Simulation summary

According to optB88-vdW, a neutral Fe antisite on the Sc site (site 2 of 5) in Sc12FeAl3 [P4/mmm, #123] (32-atom simulation cell) has a density of states within about 0.4 eV of the Fermi level of 1.361 states/eV per atom, a spin polarisation near the Fermi level of -7.39 % and a largest spin moment on one atom of 2.562 μB.